Relaxed structures from a DFT study of interstitial H in amorphous InGaZnO4 of low density (5.24 g/cm³)

They can include metastable forms and reference structures, such as a clean host or a free molecule. Learned potentials proposed many of the starting structures, and made any amorphous part.

A periodic cell (24 Ga, 24 In, 96 O and 24 Zn atoms), relaxed in r2SCAN:
168
Lattice="13.4297 0 0 0 13.4297 0 0 0 13.4297" pbc="T T T"
In 11.44 0.315 0.027
In 7.903 5.142 0.086
Zn 4.341 6.002 0.101
O 4.037 2.308 0.217
O 9.125 9.671 0.181
O 6.972 1.987 0.254
O 5.599 10.243 0.356
O 12.229 2.382 0.787
O 11.492 7.534 0.768
O 1.741 0.027 1.124
O 9.763 1.308 1.081
Ga 10.157 11.004 1.075
O 1.732 2.975 1.446
O 8.528 6.445 1.518
O 4.927 13.112 1.547
O 3.447 5.244 1.599
In 9.712 8.099 1.605
Ga 4.821 11.235 1.663
Zn 1.752 11.702 1.694
O 12.43 13.133 1.731
O 8.195 3.734 1.895
In 13.104 8.434 1.885
O 3.199 10.511 1.947
Ga 3.545 3.405 1.991
In 0.386 1.343 2.053
Ga 6.811 2.55 2.061
O 11.255 9.959 2.158
In 10.82 2.708 2.397
Zn 8.942 0.159 2.509
O 0.536 10.38 2.464
O 9.301 11.762 2.484
O 1.533 7.742 2.616
O 5.167 2.891 2.798
Zn 12.438 11.54 2.855
O 7.269 1.017 2.982
Zn 8.856 5.186 3.007
O 10.744 4.636 3.144
O 5.996 11.268 3.077
Zn 2.234 9.416 3.236
In 2.354 5.973 3.268
O 8.853 8.59 3.417
O 12.084 7.363 3.527
O 12.52 2.148 3.607
In 5.419 13.374 3.578
O 0.43 4.916 3.653
O 2.979 3.908 3.846
Zn 9.678 10.361 3.837
O 9.945 1.299 3.946
O 1.628 1.513 3.879
Ga 12.131 5.545 3.931
Ga 1.22 3.293 4.209
O 6.188 8.287 4.282
Ga 6.541 10.08 4.299
O 3.462 12.644 4.296
O 12.11 12.528 4.524
O 7.946 5.706 4.625
Ga 7.875 7.544 4.599
Ga 11.649 0.871 4.666
Zn 4.699 3.291 4.787
Zn 8.176 1.246 4.899
O 3.45 6.576 4.945
Ga 2.705 0.682 5.135
O 2.936 9.408 5.107
O 8.093 10.749 5.157
O 6.673 13.269 5.243
Zn 4.549 8.191 5.327
O 10.895 9.771 5.308
O 4.395 1.454 5.434
O 6.789 2.623 5.511
In 12.259 8.145 5.457
Zn 3.651 11.207 5.527
O 0.142 9.85 5.79
O 5.482 10.553 5.816
O 11.884 5.818 5.851
O 1.012 3.571 6.012
O 0.687 7.36 6.139
In 7.537 4.379 6.218
In 12.178 11.328 6.214
O 8.396 8.034 6.295
Ga 6.854 11.722 6.334
Ga 1.634 8.961 6.389
Ga 5.947 1.121 6.532
O 11.788 1.347 6.47
O 4.871 4.397 6.513
Ga 3.718 5.85 6.603
O 1.682 0.699 6.66
O 8.508 0.823 6.811
In 0.438 5.414 6.804
In 9.384 9.864 6.81
O 9.462 3.788 6.86
Zn 10 1.978 7.186
In 0.192 2.148 7.23
O 4.75 7.371 7.183
Zn 10.996 4.756 7.326
O 3.086 11.614 7.403
O 10.42 11.656 7.372
O 5.894 12.828 7.547
O 2.334 5.632 7.804
O 7.245 5.673 7.833
In 8.979 6.915 7.934
O 10.568 8.388 7.933
O 7.848 10.975 7.862
O 13.126 11.958 7.925
O 12.708 4.014 8.075
O 2.2 8.86 8.132
O 5.727 1.876 8.241
In 8.923 12.838 8.25
Zn 5.011 3.639 8.27
Ga 6.111 7.051 8.337
Ga 4.662 11.708 8.287
In 1.55 12.757 8.263
Zn 11.999 13.37 8.413
Zn 1.528 7.171 8.818
O 10.409 0.826 8.907
O 5.299 10.088 8.881
O 0.197 1.062 9
O 13.157 6.585 9.033
O 10.267 5.771 9.126
O 7.593 8.06 9.109
In 3.779 8.815 9.516
In 11.449 7.635 9.619
Ga 5.873 0.693 9.662
In 7.233 10.089 9.708
O 4.565 12.749 9.825
O 7.537 13.279 9.807
O 4.724 4.205 9.99
O 5.249 7.148 9.99
In 12.727 4.78 10.053
O 1.744 12.56 10.357
Zn 3.776 5.792 10.475
O 2.537 7.329 10.483
Zn 10.678 1.672 10.575
O 8.864 11.087 10.718
O 11.073 3.597 10.751
Zn 0.647 0.766 10.888
Zn 7.059 7.289 10.995
Ga 9.907 5.073 11.123
Ga 3.349 12.06 11.069
O 3.646 10.184 11.248
O 5.689 1.515 11.306
O 11.451 8.878 11.298
O 11.521 6.19 11.4
Ga 8.375 12.8 11.392
O 8.459 6.154 11.61
O 6.582 9.159 11.594
O 12.248 1.078 11.678
O 9.345 0.897 11.838
O 0.199 4.215 11.798
Zn 10.26 10.265 11.797
In 5.001 3.395 11.934
O 1.799 1.707 12.091
O 3.312 4.847 12.177
Zn 12.271 3.01 12.419
Zn 2.095 7.779 12.353
Ga 4.833 9.311 12.43
Ga 12.135 7.583 12.506
O 9.206 3.792 12.57
O 3.824 12.895 12.609
O 7.257 12.362 12.753
In 1.825 3.648 12.899
O 3.941 7.8 12.921
O 5.935 4.976 12.986
O 10.67 11.84 12.966
In 5.736 0.345 13.135
Ga 8.738 2.099 13.143
O 0.408 7.968 13.093
Zn 7.399 10.409 13.111
Ga 2.833 0.852 13.353

A periodic cell (24 Ga, 1 H, 24 In, 96 O and 24 Zn atoms, charge +1), relaxed in r2SCAN:
169
Lattice="13.4297 0 0 0 13.4297 0 0 0 13.4297" pbc="T T T"
In 11.484 0.296 0.015
In 7.812 5.208 0.01
Zn 4.31 5.971 0.072
O 4.124 2.194 0.21
O 8.927 9.758 0.228
O 5.448 10.11 0.249
O 6.996 1.836 0.365
O 12.456 2.43 0.734
O 11.405 7.921 0.77
O 9.95 1.563 0.964
Ga 9.663 11.241 1.135
O 1.932 0.074 1.295
O 1.788 3.008 1.449
O 8.525 6.486 1.441
O 3.54 5.217 1.62
In 9.558 8.211 1.588
O 8.046 3.863 1.742
Ga 4.822 10.963 1.675
O 5.113 12.846 1.66
In 13.26 8.1 1.764
O 12.456 13.178 1.755
In 0.479 1.352 2.043
Ga 3.567 3.385 2.019
Ga 6.772 2.614 2.073
O 3.146 10.666 2.233
O 8.623 12.237 2.247
In 11.084 2.864 2.303
O 10.754 10.435 2.39
Zn 9.332 0.526 2.495
O 1.719 7.679 2.49
Zn 2.688 12.496 2.651
O 5.162 2.914 2.835
Zn 12.411 11.547 2.812
Zn 8.848 5.174 2.897
O 6.232 10.708 2.861
O 10.769 4.74 2.998
In 6.686 12.776 3.037
O 7.568 1.261 3.053
O 0.086 9.862 3.054
Zn 2.173 9.386 3.237
In 2.403 5.893 3.259
O 12.085 7.316 3.394
O 8.785 8.522 3.483
O 12.712 2.326 3.613
O 0.433 4.985 3.678
O 1.654 1.495 3.906
O 10.168 1.523 3.92
O 2.932 3.861 3.85
Ga 12.103 5.558 3.972
Zn 9.705 10.232 3.983
Ga 1.139 3.282 4.233
Ga 6.66 9.764 4.324
O 6.261 8.007 4.542
O 2.679 12.386 4.538
O 12.219 12.664 4.513
O 8.037 5.521 4.623
Ga 11.814 1.033 4.668
Ga 8.001 7.339 4.703
In 12.671 8.749 4.746
Zn 4.595 3.161 4.816
Zn 8.168 1.309 4.936
O 3.317 6.548 4.994
O 2.967 9.34 5.121
O 8.152 10.636 5.133
O 6.683 13.141 5.086
Ga 2.554 0.65 5.268
H 1.045 11.041 5.251
Zn 4.513 8.068 5.369
O 11.101 9.906 5.424
Zn 3.718 11.16 5.542
O 4.198 1.388 5.594
O 6.656 2.541 5.56
O 5.513 10.481 5.665
O 11.837 5.6 5.816
O 0.536 10.444 5.834
O 0.993 3.633 6.032
O 0.475 7.704 6.061
In 7.528 4.254 6.24
Ga 6.859 11.649 6.247
O 8.758 7.901 6.268
In 12.111 11.645 6.299
Ga 5.794 0.996 6.444
O 11.858 1.409 6.481
O 4.666 4.323 6.545
Ga 1.722 9.02 6.454
Ga 3.548 5.772 6.628
O 8.626 0.738 6.688
In 0.304 5.55 6.673
O 1.546 0.726 6.785
In 9.468 9.823 6.896
O 9.4 3.69 6.95
Zn 10.065 1.915 7.178
In 0.19 2.269 7.345
Zn 10.933 4.694 7.315
O 4.546 7.315 7.272
O 3.08 11.61 7.414
O 10.365 11.662 7.405
O 5.855 12.746 7.407
O 2.082 5.769 7.742
O 7.151 5.623 7.758
O 7.819 10.938 7.797
O 12.676 4.093 8.1
In 8.857 6.895 8.063
O 13.046 11.981 8.092
O 5.696 1.777 8.202
Zn 4.848 3.469 8.233
O 2.09 8.933 8.211
In 8.864 12.833 8.229
Ga 5.942 6.884 8.34
Ga 4.656 11.697 8.306
In 1.524 12.73 8.303
O 10.005 8.655 8.553
Zn 12.025 0.008 8.69
O 5.268 10.054 8.837
O 10.353 0.815 8.932
Zn 1.339 7.26 8.857
O 12.982 6.707 9.047
O 7.333 7.969 9.045
O 0.164 1.143 9.095
O 10.211 5.743 9.14
In 3.757 8.744 9.453
In 7.233 10.008 9.63
Ga 5.852 0.707 9.686
In 11.317 7.712 9.725
O 4.57 12.736 9.833
O 7.492 13.25 9.763
O 4.461 4.063 9.934
In 12.628 4.862 10.039
O 5.107 7.003 10.011
Zn 3.61 5.696 10.443
O 2.444 7.28 10.441
O 1.743 12.591 10.384
Zn 10.526 1.711 10.595
O 11.025 3.604 10.765
O 8.771 11.045 10.761
Zn 0.636 0.775 10.924
Zn 6.9 7.212 10.967
Ga 9.809 5.068 11.087
Ga 3.342 12.034 11.074
O 3.566 10.15 11.159
O 5.71 1.526 11.319
O 11.392 6.233 11.446
O 11.456 8.983 11.386
Ga 8.288 12.782 11.38
O 6.469 9.098 11.504
O 12.169 1.042 11.642
O 8.401 6.22 11.555
O 0.142 4.256 11.75
O 9.215 0.906 11.819
In 4.896 3.366 11.891
Zn 10.192 10.309 11.887
O 1.69 1.714 12.193
O 3.217 4.816 12.198
Zn 12.259 2.973 12.328
Zn 2.02 7.604 12.304
Ga 4.71 9.217 12.305
O 9.041 3.815 12.446
Ga 12.018 7.621 12.525
O 3.79 12.881 12.624
O 7.115 12.317 12.685
O 5.873 4.999 12.822
In 1.691 3.687 12.934
O 3.836 7.741 12.891
Zn 7.224 10.369 12.945
Ga 8.682 2.14 13.118
O 0.348 7.681 13.108
O 10.463 11.928 13.06
In 5.666 0.336 13.159
Ga 2.812 0.858 13.345

A periodic cell (24 Ga, 1 H, 24 In, 96 O and 24 Zn atoms, charge +1), relaxed in HSE06:
169
Lattice="13.4297 0 0 0 13.4297 0 0 0 13.4297" pbc="T T T"
In 11.508 0.289 0.035
Zn 4.299 5.966 0.083
O 4.157 2.16 0.157
O 8.92 9.776 0.242
O 5.467 10.072 0.268
O 7.016 1.8 0.385
O 12.487 2.438 0.755
O 11.384 7.94 0.783
O 9.979 1.585 0.945
Ga 9.66 11.253 1.147
O 1.96 0.094 1.303
O 1.825 3.001 1.418
O 8.513 6.468 1.404
In 9.511 8.195 1.545
O 7.992 3.877 1.734
O 3.546 5.243 1.655
Ga 4.847 10.949 1.678
O 5.123 12.83 1.658
In 13.24 8.11 1.77
O 12.499 13.188 1.752
In 0.509 1.358 2.048
Ga 6.749 2.609 2.068
Ga 3.551 3.422 2.055
O 3.172 10.664 2.236
O 8.592 12.292 2.176
In 11.125 2.853 2.314
O 10.744 10.495 2.417
Zn 9.306 0.572 2.469
O 1.695 7.678 2.485
Zn 2.744 12.505 2.641
O 5.141 2.91 2.832
Zn 12.408 11.563 2.825
Zn 8.846 5.164 2.875
O 6.245 10.715 2.874
O 10.774 4.721 2.997
In 6.691 12.782 3.029
O 7.551 1.277 3.069
O 0.074 9.852 3.064
Zn 2.169 9.388 3.217
In 2.376 5.906 3.262
O 12.108 7.305 3.404
O 8.831 8.474 3.468
O 12.734 2.311 3.62
O 0.426 4.972 3.673
O 1.666 1.509 3.913
O 10.195 1.519 3.896
O 2.914 3.879 3.861
Ga 12.1 5.55 3.972
Zn 9.723 10.172 4
Ga 1.132 3.283 4.248
Ga 6.649 9.774 4.34
O 6.276 8.014 4.526
O 2.703 12.403 4.534
O 12.225 12.66 4.542
O 8.053 5.522 4.619
Ga 11.821 1.028 4.674
Ga 8.011 7.338 4.702
Zn 4.58 3.171 4.829
In 12.677 8.732 4.751
Zn 8.15 1.3 4.946
O 3.301 6.543 4.984
O 2.963 9.331 5.117
O 8.157 10.614 5.136
O 6.691 13.135 5.078
Ga 2.559 0.654 5.271
Zn 4.516 8.045 5.341
H 1.03 11.013 5.256
O 11.111 9.875 5.446
O 4.206 1.389 5.585
O 6.673 2.551 5.6
Zn 3.703 11.151 5.55
O 5.514 10.49 5.669
O 11.85 5.588 5.817
O 0.532 10.421 5.842
O 0.978 3.633 6.042
O 0.471 7.695 6.066
In 7.575 4.258 6.236
Ga 6.864 11.651 6.242
O 8.758 7.9 6.272
In 12.105 11.615 6.302
Ga 5.785 1 6.448
Ga 1.727 8.998 6.45
O 11.876 1.429 6.479
O 4.617 4.311 6.557
Ga 3.534 5.775 6.62
O 8.675 0.704 6.667
In 0.303 5.541 6.676
O 1.579 0.753 6.807
In 9.466 9.814 6.907
O 9.421 3.688 6.963
Zn 10.076 1.907 7.184
O 4.563 7.295 7.233
Zn 10.949 4.7 7.335
In 0.197 2.273 7.355
O 3.082 11.618 7.423
O 10.375 11.636 7.42
O 5.852 12.746 7.39
O 7.161 5.634 7.733
O 2.067 5.786 7.729
O 7.824 10.942 7.796
O 12.694 4.106 8.125
In 8.852 6.904 8.068
O 13.061 11.995 8.063
O 5.672 1.767 8.203
Zn 4.809 3.45 8.24
O 2.114 8.916 8.2
In 8.881 12.827 8.217
Ga 5.943 6.887 8.317
Ga 4.66 11.705 8.303
In 1.529 12.736 8.292
O 10.014 8.641 8.548
Zn 12.035 0.01 8.679
O 5.258 10.062 8.847
O 10.357 0.802 8.939
Zn 1.336 7.261 8.869
O 7.328 7.976 9.033
O 0.161 1.148 9.093
O 10.203 5.759 9.141
O 12.979 6.719 9.113
In 3.752 8.756 9.469
In 7.22 10.009 9.621
Ga 5.856 0.708 9.684
In 11.305 7.713 9.74
O 7.499 13.257 9.729
O 4.577 12.736 9.83
O 4.435 4.058 9.942
O 5.099 7.01 9.977
In 12.613 4.869 10.061
O 1.751 12.588 10.364
Zn 3.614 5.705 10.464
O 2.446 7.298 10.451
Zn 10.521 1.704 10.605
O 11.014 3.613 10.775
O 8.742 11.043 10.77
Zn 0.635 0.767 10.92
Zn 6.892 7.22 10.95
Ga 9.798 5.071 11.098
Ga 3.345 12.035 11.066
O 3.573 10.151 11.168
O 5.737 1.536 11.307
O 11.437 8.986 11.387
Ga 8.254 12.792 11.357
O 8.372 6.197 11.545
O 11.366 6.244 11.466
O 6.456 9.1 11.49
O 12.163 1.045 11.666
O 9.194 0.897 11.811
O 0.135 4.253 11.756
In 4.889 3.359 11.879
Zn 10.201 10.345 11.885
O 1.689 1.707 12.187
O 3.209 4.808 12.211
Zn 12.254 2.973 12.344
Zn 2.002 7.641 12.307
Ga 4.71 9.214 12.317
O 9.019 3.807 12.443
Ga 11.997 7.639 12.538
O 7.069 12.32 12.639
O 3.788 12.881 12.611
O 5.854 4.986 12.815
In 1.69 3.671 12.911
O 3.827 7.742 12.89
Zn 7.222 10.38 12.923
Ga 8.682 2.13 13.113
O 0.324 7.718 13.118
O 10.496 11.927 13.084
In 5.655 0.349 13.15
Ga 2.818 0.859 13.335
In 7.784 5.187 13.426

A periodic cell (24 Ga, 1 H, 24 In, 96 O and 24 Zn atoms, charge +1), relaxed in r2SCAN:
169
Lattice="13.4297 0 0 0 13.4297 0 0 0 13.4297" pbc="T T T"
O 4.171 2.061 0.027
In 7.799 5.211 0.044
Zn 4.274 5.961 0.101
O 8.862 9.742 0.242
O 5.37 10.12 0.241
O 7.01 1.82 0.368
O 12.511 2.527 0.775
O 11.391 7.875 0.843
O 9.959 1.593 0.946
Ga 9.583 11.235 1.151
O 1.965 0.059 1.254
O 1.865 2.994 1.431
O 8.562 6.463 1.469
H 2.353 10.782 1.503
In 9.534 8.222 1.612
Ga 4.773 11.003 1.641
O 3.486 5.335 1.714
O 5.005 12.889 1.701
O 12.405 13.261 1.712
O 7.986 3.884 1.778
In 13.217 8.233 1.853
In 0.502 1.338 2
Ga 6.721 2.624 2.054
Ga 3.498 3.533 2.167
O 3.02 10.764 2.208
O 8.509 12.27 2.184
In 11.129 2.823 2.334
Zn 9.262 0.548 2.432
O 10.684 10.432 2.385
O 0.248 10.167 2.482
Zn 12.419 11.573 2.693
Zn 3.089 12.989 2.655
O 5.096 2.904 2.822
O 1.6 7.801 2.762
Zn 8.839 5.158 2.934
O 6.068 10.749 2.915
O 7.516 1.275 3.045
O 10.753 4.672 3.092
In 6.626 12.797 3.072
In 2.355 6.018 3.382
O 12.075 7.337 3.497
O 8.664 8.545 3.473
O 12.758 2.224 3.646
Zn 1.768 9.598 3.564
O 0.415 4.94 3.721
O 1.804 1.503 3.844
O 10.155 1.477 3.891
O 2.919 3.955 3.958
Ga 12.106 5.539 3.963
Zn 9.695 10.175 3.997
Ga 1.14 3.239 4.233
Ga 6.639 9.769 4.324
O 12.151 12.566 4.443
O 6.185 8.021 4.518
O 3.199 12.608 4.466
O 8.022 5.546 4.648
Ga 11.783 0.921 4.654
Ga 7.917 7.356 4.716
Zn 8.203 1.363 4.902
Zn 4.648 3.243 4.866
O 3.345 6.59 5.105
O 8.117 10.688 5.097
O 6.66 13.175 5.104
O 2.929 9.406 5.171
Ga 2.664 0.725 5.308
In 12.361 8.15 5.364
Zn 4.484 8.158 5.435
O 10.959 9.686 5.448
O 6.695 2.596 5.513
O 0.259 9.892 5.562
Zn 3.706 11.178 5.572
O 5.514 10.45 5.717
O 4.214 1.57 5.789
O 11.866 5.811 5.86
O 0.966 3.505 6.044
In 12.238 11.343 6.104
Ga 6.836 11.658 6.243
In 7.507 4.301 6.276
O 0.628 7.404 6.303
O 8.617 7.954 6.296
Ga 1.624 9.005 6.448
Ga 5.873 1.047 6.454
O 11.801 1.338 6.459
O 4.833 4.421 6.577
O 1.519 0.66 6.717
O 8.552 0.82 6.698
Ga 3.63 5.812 6.722
In 0.403 5.372 6.771
O 9.437 3.75 6.904
In 9.439 9.859 6.923
Zn 10.039 1.959 7.178
In 0.128 2.149 7.339
Zn 10.941 4.774 7.34
O 10.443 11.727 7.296
O 4.585 7.391 7.364
O 3.089 11.623 7.417
O 5.876 12.774 7.425
O 7.205 5.655 7.828
O 7.84 10.96 7.803
O 2.211 5.613 7.878
O 13.107 11.817 7.899
O 12.66 4.038 8.093
In 8.912 6.921 8.057
O 5.839 1.823 8.207
Zn 4.928 3.481 8.242
O 2.07 8.934 8.201
In 8.878 12.851 8.163
Ga 4.662 11.724 8.303
In 1.491 12.686 8.274
Ga 6.017 6.939 8.393
O 10.262 8.559 8.358
Zn 11.915 13.217 8.363
Zn 1.372 7.212 8.808
O 5.273 10.079 8.839
O 10.374 0.791 8.876
O 0.059 0.955 9.025
O 13.023 6.656 9.132
O 7.432 8.025 9.097
O 10.232 5.742 9.171
In 3.76 8.729 9.398
Ga 5.926 0.695 9.653
In 7.201 10.062 9.663
In 11.352 7.676 9.788
O 4.591 12.761 9.831
O 7.532 13.179 9.752
O 4.496 4.072 9.934
O 5.159 7.022 10.048
In 12.616 4.821 10.06
Zn 3.622 5.693 10.426
O 2.464 7.271 10.427
O 1.745 12.564 10.355
Zn 10.591 1.648 10.543
O 11.016 3.571 10.781
O 8.764 10.997 10.801
Zn 0.575 0.719 10.867
Zn 6.939 7.242 11.004
Ga 3.348 12.002 11.029
Ga 9.808 5.049 11.128
O 3.558 10.123 11.12
O 5.835 1.551 11.262
Ga 8.309 12.754 11.392
O 11.389 6.185 11.507
O 11.423 8.924 11.455
O 6.444 9.11 11.53
O 8.409 6.222 11.596
O 12.168 1.05 11.661
O 0.155 4.214 11.742
O 9.252 0.877 11.814
In 4.934 3.361 11.867
Zn 10.153 10.241 11.95
O 1.627 1.669 12.149
O 3.231 4.801 12.207
Zn 1.976 7.57 12.275
Ga 4.673 9.182 12.284
Zn 12.245 2.974 12.363
O 9.018 3.816 12.457
Ga 12.021 7.563 12.605
O 3.788 12.791 12.611
O 7.079 12.323 12.67
In 1.712 3.641 12.904
O 5.851 4.976 12.894
O 3.79 7.735 12.913
Zn 7.171 10.379 12.947
In 5.642 0.378 13.085
Ga 8.679 2.129 13.086
O 10.392 11.905 13.066
Ga 2.794 0.808 13.242
O 0.347 7.654 13.168
In 11.416 0.27 13.405

A periodic cell (24 Ga, 1 H, 24 In, 96 O and 24 Zn atoms, charge +1), relaxed in HSE06:
169
Lattice="13.4297 0 0 0 13.4297 0 0 0 13.4297" pbc="T T T"
In 7.77 5.181 0.022
Zn 4.261 5.959 0.104
O 5.397 10.099 0.249
O 8.866 9.755 0.262
O 7.027 1.786 0.384
O 12.535 2.548 0.794
O 11.374 7.895 0.85
O 9.988 1.602 0.935
Ga 9.598 11.237 1.171
O 1.988 0.085 1.265
O 1.894 2.993 1.405
O 8.54 6.444 1.421
H 2.394 10.773 1.478
In 9.495 8.192 1.569
Ga 4.81 10.993 1.641
O 3.494 5.351 1.734
O 5.023 12.873 1.713
O 12.449 13.274 1.706
O 7.947 3.888 1.765
In 13.207 8.249 1.846
In 0.524 1.353 2.004
Ga 6.707 2.614 2.053
O 8.501 12.306 2.137
Ga 3.493 3.554 2.181
O 3.052 10.751 2.184
In 11.158 2.819 2.342
Zn 9.252 0.581 2.42
O 10.694 10.49 2.423
O 0.255 10.163 2.478
Zn 3.115 12.969 2.649
O 1.588 7.789 2.738
Zn 12.434 11.586 2.704
O 5.087 2.912 2.815
Zn 8.832 5.152 2.906
O 6.091 10.746 2.924
O 7.509 1.281 3.057
O 10.757 4.666 3.078
In 6.65 12.792 3.067
In 2.332 6.016 3.369
O 12.106 7.332 3.497
O 8.735 8.482 3.464
Zn 1.797 9.582 3.529
O 12.765 2.221 3.648
O 0.409 4.933 3.703
O 1.79 1.518 3.859
O 10.176 1.474 3.881
O 2.903 3.961 3.956
Ga 12.104 5.536 3.958
Zn 9.718 10.113 4.015
Ga 1.132 3.247 4.246
Ga 6.618 9.779 4.353
O 6.214 8.026 4.531
O 3.136 12.588 4.468
O 12.176 12.572 4.47
O 8.035 5.544 4.639
Ga 11.794 0.923 4.659
Ga 7.945 7.353 4.725
Zn 8.196 1.351 4.911
Zn 4.633 3.246 4.873
O 3.308 6.578 5.092
O 8.12 10.652 5.106
O 6.684 13.166 5.097
O 2.927 9.395 5.167
Ga 2.655 0.721 5.302
In 12.388 8.158 5.34
Zn 4.477 8.118 5.407
O 6.71 2.601 5.549
O 10.974 9.665 5.487
O 0.256 9.889 5.581
Zn 3.689 11.175 5.582
O 4.231 1.539 5.737
O 5.51 10.474 5.722
O 11.877 5.8 5.851
O 0.942 3.522 6.049
In 12.241 11.338 6.113
Ga 6.851 11.659 6.244
In 7.567 4.295 6.264
O 0.607 7.411 6.333
O 8.665 7.935 6.302
Ga 1.625 9 6.447
Ga 5.865 1.043 6.45
O 11.829 1.354 6.461
O 4.758 4.399 6.583
O 8.596 0.793 6.689
Ga 3.591 5.807 6.711
O 1.566 0.706 6.757
In 0.389 5.378 6.78
O 9.463 3.742 6.915
In 9.448 9.85 6.943
Zn 10.06 1.947 7.185
O 4.578 7.364 7.325
O 10.455 11.704 7.312
In 0.141 2.163 7.351
Zn 10.953 4.787 7.353
O 3.096 11.637 7.43
O 5.879 12.771 7.412
O 7.198 5.653 7.791
O 7.849 10.961 7.807
O 2.182 5.63 7.877
O 13.129 11.842 7.881
O 12.675 4.057 8.119
In 8.883 6.931 8.081
O 5.804 1.809 8.201
Zn 4.879 3.46 8.24
O 2.091 8.932 8.193
In 8.901 12.844 8.159
Ga 4.674 11.727 8.303
In 1.504 12.701 8.272
Ga 5.987 6.913 8.365
Zn 11.939 13.231 8.375
O 10.161 8.6 8.465
Zn 1.354 7.23 8.817
O 10.383 0.779 8.888
O 5.266 10.082 8.854
O 0.068 0.971 9.028
O 7.382 8.009 9.08
O 10.226 5.763 9.155
O 13.006 6.68 9.184
In 3.752 8.738 9.414
Ga 5.929 0.7 9.649
In 7.2 10.038 9.649
O 7.545 13.202 9.724
In 11.33 7.684 9.799
O 4.605 12.759 9.832
O 4.452 4.058 9.934
O 5.128 7.01 10.015
In 12.602 4.838 10.078
O 1.758 12.568 10.344
Zn 3.596 5.693 10.434
O 2.453 7.293 10.433
Zn 10.583 1.645 10.558
O 11.005 3.584 10.782
O 8.726 10.992 10.819
Zn 0.579 0.72 10.871
Zn 6.907 7.226 10.984
Ga 3.355 12.007 11.027
Ga 9.797 5.047 11.138
O 3.566 10.127 11.131
O 5.849 1.564 11.251
Ga 8.277 12.765 11.369
O 11.359 6.2 11.519
O 11.416 8.931 11.456
O 6.435 9.097 11.518
O 8.372 6.185 11.569
O 12.163 1.055 11.685
O 0.145 4.215 11.744
O 9.238 0.865 11.815
In 4.918 3.36 11.849
Zn 10.167 10.274 11.944
O 1.637 1.673 12.147
O 3.215 4.796 12.216
Zn 1.964 7.61 12.28
Ga 4.678 9.184 12.294
Zn 12.239 2.978 12.377
O 9.007 3.803 12.46
Ga 12.004 7.58 12.611
O 7.047 12.327 12.635
O 3.79 12.8 12.605
In 1.702 3.636 12.89
O 5.833 4.97 12.869
O 3.784 7.743 12.914
Zn 7.184 10.382 12.917
In 5.642 0.388 13.065
Ga 8.684 2.115 13.09
O 10.431 11.897 13.095
Ga 2.802 0.816 13.242
O 0.326 7.681 13.171
In 11.438 0.258 13.421
O 4.194 2.047 13.422
